{"formula": "EuTl3", "sg": "Pm-3m", "xc": "r2SCAN", "largest magnetic moment from the spin density integrated over an atomic sphere [Bohr magnetons]": 6.92}
{"formula": "NbCrCo", "sg": "Amm2", "xc": "r2SCAN", "average Bader charge of Nb [e]": 0.84, "average Bader charge of Cr [e]": -0.08, "average Bader charge of Co [e]": -0.75}
{"formula": "NaPd3Ge2", "sg": "Imma", "xc": "r2SCAN", "Fermi-level density of states [per eV per atom]": 0.20}
{"formula": "KLaO2", "sg": "P63/mmc", "xc": "r2SCAN", "electron effective mass for density of states calculations [m_0]": 2.2, "conduction-band effective DOS at 300 K [cm⁻³]": 8.2e+19, "energy separation to the next conduction band [eV]": 0.45, "effective mass of holes [m_0]": 2.9, "density-of-states mass md* for holes [m_0]": 4.8, "effective density of states at the valence band edge at 300 K [cm⁻³]": 2.6e+20}
{"formula": "In3AsP2", "sg": "Cc", "xc": "r2SCAN+rVV10", "effective electron mass at 25° to the c direction [m_0]": 0.062, "me* at 25° from the (100) plane normal [m_0]": 0.062, "me* along b [m_0]": 0.062}
{"formula": "Li3As11", "sg": "Cm", "xc": "r2SCAN shifted to the HSE06 gap", "refractive index n at 7° from [100] (λ = 589 nm)": 3.43, "refractive index (589 nm, nearly ⊥ ab plane)": 3.55, "real part of the refractive index for E ∥ b at 589 nm": 3.57}
{"formula": "C18H17FO4", "sg": "P-1", "xc": "r2SCAN+rVV10", "E(VB) − E(VB−1) [eV]": 0.07}
{"formula": "CrTiV2O6", "sg": "R3", "xc": "r2SCAN+U", "C15 [GPa]": 17.2}
{"formula": "Cu2C4N2H4SI2", "sg": "P-1", "xc": "r2SCAN+rVV10 shifted to the HSE06 gap", "RI (long-wavelength limit)": 2.22, "optical dielectric constant": 4.94, "real part of the complex refractive index at 589 nm": 2.64, "zero-frequency electronic birefringence Δn(0)": 0.329, "birefringence at 589 nm": 0.730, "direct absorption onset at α = 1 μm⁻¹ [eV]": 2.09}
{"formula": "Sc6NiAl2", "sg": "P-62m", "xc": "r2SCAN", "width of the hyperbolic region [eV]": 0.00, "mean imaginary part of the interband dielectric function from 800 to 2500 nm": 29}
{"formula": "Lu2Te3", "sg": "Fddd", "xc": "r2SCAN+rVV10", "Pugh's ratio B/G": 1.43, "P-wave velocity VP [km/s]": 3.16, "shear sound velocity [km/s]": 1.90, "mean acoustic wave velocity [km/s]": 2.10, "TD [K]": 196, "minimum lattice thermal conductivity [W m⁻¹ K⁻¹]": 0.38}
{"formula": "Sr3Fe2O6", "sg": "R-3c", "xc": "HSE06", "maximum magnitude of the atomic-sphere moment μ(Fe) [Bohr magnetons]": 4.02, "maximum magnitude of the atomic-sphere moment μ(O) [Bohr magnetons]": 0.23}
{"formula": "BiBSe3O9", "sg": "P21/c", "xc": "r2SCAN + SOC", "spin-orbit-induced spin splitting in the valence band [meV]": 0.00, "VB spin-splitting coefficient α [eV Å]": 0.00, "conduction band spin-splitting energy [meV]": 0.00, "spin-splitting parameter α of the conduction band [eV Å]": 0.00}
{"formula": "Mn3NiRh12", "sg": "P4/mmm", "xc": "r2SCAN", "ρλ product along the least favorable axis [×10⁻¹⁶ Ω m²]": 11.0, "current spin polarization [%]": -1}
{"formula": "Pd5Au", "sg": "C2/m", "xc": "r2SCAN", "C46 [GPa]": -18.2}
{"formula": "Ti12CoZn3", "sg": "P4/mmm", "xc": "r2SCAN", "atomic volume [A^3/atom]": 16}